First-principles data

As measured, CdSnAs2 (I-42d) has a band gap of 0.26 eV (chalcopyrite). SCAN+rVV10 predicts that chalcopyrite CdSnAs2 (space group I-42d) has a calculated band gap of 0.0 eV.